Simulation summary

When a parallel bilayer of BN in Ab Ab stacking (2 GPa out-of-plane compression, bottom-to-top site notation, anions capitalized) is calculated with DFT (LDA) (remark: not checked against measurements), the energy (enthalpy) relative to Ab Bc stacking is 47.71 meV per unit cell and the vdW gap d_vdW (atomic plane to atomic plane) is 3.361 Å.